{"formula": "single Co adatom on the Ta(110) surface alloy with 25 at.% Mn in the outermost layer", "xc": "GGA-PBEsol", "remark": "the adatom is partly embedded, or the surface buckles under it; functionals disagree on its spin; the clean slab's structure differs between functionals; the added element's arrangement is assumed", "d_min(adatom–Mn) at the lowest-energy adsorption site [Å]": 2.10, "perpendicular height over the clean surface's highest atom, in the most favorable site [Å]": 0.00, "Bader charge at the preferred adsorption site [e]": -0.84, "abs(ms) of the adatom from Hirshfeld partitioning, lowest-energy adsorption site [Bohr magnetons]": 0.01}